DFT results

compound, case, functional, remark, +1/-1 CTL with respect to the VBM of Si [eV]
interstitial H near the interface of HfO2/SiO2 on Si(001) (model 2), "0.6 Å into the Si from interface 4, the lower (001) face of Si against SiO2, bonded to 1 O at charge +1, bonded to 1 Hf + 1 Si at charge -1", TASK, one site in one model; its depth differs with its charge; the same calculation in HSE06 missed its lab check, 0.58